Calculated properties

Formula & Symmetry & Method & Formation energy [eV per atom] \\
\hline
CaGa2SiN4 & I-42m & PET-OMat-S (machine-learned potential) & -0.80 \\